Calculated properties

When cyclo[C(CHCH)CH(O)CHCHCHCH]* on Ru(10-11) is calculated with rev-vdW-DF2, the net Bader charge on the adsorbate is -1.32 e, the work function change on adsorption (one adsorbate per 0.93 nm²) is -1.05 eV and the highest harmonic wavenumber of the adsorbate is 3086 cm-1.